Computed values

When MgGeN₂ in R3̄m (ε_[11̄00] = +1%, uniaxial) is calculated with PET-OMat-S+D3(BJ) (machine-learned potential), the volume is 9.5 Å³/atom.
We ran DFT (PBEsol) on intermetallic MoWIr₄In₂ in P4/mmm and found that its density of states within about 0.2 eV of the Fermi level is 0.478 states/eV per atom.
We ran rev-vdW-DF2 on HfTaSnTe₆ (hafnium tantalum tin telluride) in P3m1 and found that its volume is 29.7 Å³/atom.
We ran DFT (PBEsol) on Na₆CrS₄ (sodium chromium sulfide) in P6₃mc and found that its calculated band gap is 0.00 eV.
We ran WC on intermetallic RuFeIr₄ in Pmmm and found that its net magnetic moment is 0.31 μB/atom.
We ran HSE06 hybrid DFT on intermetallic Sc₃PtNi₂ in P4/mmm and found that its bulk modulus is 123 GPa.
We ran HSE06 hybrid DFT on BaTa₂Se₂S₄ in Cm and found that its calculated band gap is 1.75 eV.
We ran SCAN on intermetallic Sc₂Ir₂Zn in Immm and found that its density of states within about 0.2 eV of the Fermi level is 0.508 states/eV per atom.
We ran r²SCAN+rVV10 on AgNCO in Cm and found that its volume is 13.7 Å³/atom.
When intermetallic FeCo₃Pd in P1 (ordered, space group Cm) is calculated with r2SCAN meta-GGA, the volume is 12.0 Å³/atom.
We ran r2SCAN meta-GGA on intermetallic NiAgPd₂Al₂ in P3m1 and found that its formation energy is -0.52 eV/atom.
We ran DFT-LDA on PdS in P63/mmc (-1% biaxial strain in the (0001) plane) and found that its density of states within about 0.2 eV of the Fermi level is 0.479 states/eV per atom, its energy relative to the unstrained cell is 1.850 meV/atom and its mean in-plane stress, positive in tension is -1.692 GPa.
When intermetallic Mn₂Ni₃Au₃ in Pmmm is calculated with MACE-MPA-0 (machine-learned potential), the formation energy is -0.05 eV/atom.
When Ba₂SrCdTe₄ (barium strontium cadmium telluride) in Imma (Imma configuration, 62% heteroatomic pairs) is calculated with PET-OMat-S (machine-learned potential), the bulk modulus is 30 GPa.
When intermetallic Co₄AgIr in P4/mmm is calculated with PET-OMat-S (machine-learned potential), the volume is 12.7 Å³/atom.
We ran PET-OMat-S+D3(BJ) (machine-learned potential) on YAgTe₂ (yttrium silver telluride) in P3̄m1 and found that its formation energy is -0.91 eV/atom.
We ran EAM (force field) on intermetallic FePt₃Ni₃ in R3m and found that its volume is 12.6 Å³/atom.
When intermetallic LaIrPd in Imma is calculated with DFT (PBEsol), the volume is 18.8 Å³/atom.
We ran DFT (PBEsol) on ScP (scandium phosphide) in P6̄m2 (ε_[112̄0] = +3%, uniaxial) and found that its density of states within about 0.2 eV of the Fermi level is 0.208 states/eV per atom, its mean Fermi velocity is 3.912 10⁵ m/s, its energy relative to the unstrained cell is 6.255 meV/atom and its uniaxial stress, positive in tension is 3.502 GPa.
We ran r2SCAN meta-GGA on Al₂B₃P₄As in R3m (-3% equibiaxial strain in (0001), other strain components zero) (remark: doubtful: the gap is so narrow that the bands may be crossed or inverted) and found that its calculated smallest direct gap is 1.692 eV.
When intermetallic FePt₂Pd in Pmmm is calculated with HISS, the calculated band gap is 0.00 eV.
When Mg₅FeS₆ (magnesium iron sulfide) in C2/m is calculated with optB88-vdW (remark: doubtful: it includes the strain energy of another functional's geometry), the formation energy is -1.43 eV/atom.
We ran HSE06+D3 on InSbS₃ in Cmc2₁ (keeping the InSbSe₃ lattice) and found that its calculated smallest direct gap is 1.778 eV.
When BaPbAu₂As₂ (barium lead gold arsenide) in P3̄m1 (keeping the BaCaAu₂As₂ lattice) is calculated with DFT (PBEsol), the density of states within about 0.2 eV of the Fermi level is 0.129 states/eV per atom.